Mo₂NbTiN₂ (P4mm, No. 99)
functional: r²SCAN
net spin moment: 0.00 Bohr magnetons per atom

2H-molybdenum diselenide (P6₃/mmc, No. 194)
functional: r²SCAN+rVV10
net spin moment: 0.00 Bohr magnetons per atom